{"formula": "As vacancy close to the In0.5Ga0.5As(110)/Al2O3 interface", "case": "depth 3.1 Å into In0.5Ga0.5As from interface 1 (top In0.5Ga0.5As(110)/Al2O3 interface), bonded to 2 Ga and 2 In", "xc": "HSE", "remark": "one site in one model; this method missed its lab check", "isotropic In-115 hyperfine coupling of the atom with the most spin (charge state 0) [MHz]": 3521.5}
{"formula": "interstitial hydrogen near the interface of an Al2O3 layer on In-terminated InAs(001)", "case": "0.1 Å into the amorphous Al2O3 from interface 2, the lower cation-terminated (001) face of InAs against Al2O3, bonded to 1 O at charge +1, bonded to 1 O at charge -1", "xc": "HSE", "remark": "one site in one model; the H stays a proton, with its electrons on the stack's own atoms; a charge may be bound only by the small cell; this method missed its lab check", "isotropic In-115 hyperfine coupling of the atom with the most spin (charge state 0) [MHz]": 3160.7}
{"formula": "vacant O site near the interface of amorphous Al2O3 on bixbyite-phase In2O3(001)", "case": "2.5 Å on the In2O3 (bixbyite) side of interface 2, site bonded to 4 indium atoms", "xc": "HSE", "remark": "one site in one model; this method missed its lab check", "isotropic In-115 hyperfine coupling of the atom with the most spin (charge state +1) [MHz]": 1052.7}